{"compound": "Co(CH2CHCH2)(a) → Co(a) + CH2CHCH2(a) on the CoAl(110) surface terminated by both Al and Co", "method": "rev-vdW-DF2", "remark": "the saddle has no imaginary mode on a rigid slab", "cobalt-carbon distance in the activated complex (bond being broken) [Å]": 3.25, "Bader charge on the adsorbate in the transition state (net) [e]": -1.17, "change in forward activation energy on including zero-point energy [eV]": -0.04}
{"compound": "breakdown of Co(CH2CHCH2)(CO)2 already adsorbed on cobalt (0001) into Co(CO)2* and CH2CHCH2*", "method": "rev-vdW-DF2", "cobalt-carbon distance in the activated complex (bond being broken) [Å]": 2.19, "imaginary frequency of the transition state (magnitude, rigid slab) [1/cm]": 53, "Bader charge on the adsorbate in the transition state (net) [e]": -1.36, "change in forward activation energy on including zero-point energy [eV]": -0.07}